Calculated properties

With PBEsol, we obtain for MgRhSi [Pnma, No. 62] an E$_{form}$ of -0.74 eV per atom.
With r²SCAN+rVV10, we obtain for In$_2$SiS$_4$ [I222, No. 23] an E$_{form}$ of -0.65 eV per atom.
Calculations on InSiHS [Pmn21] with r²SCAN+rVV10 yield an E$_{form}$ of -0.31 eV per atom.
Calculations on Ag$_2$ZnI$_4$ (silver zinc iodide) [Pmn2$_1$, No. 31] with r²SCAN+rVV10 yield an E$_{form}$ of -0.43 eV per atom.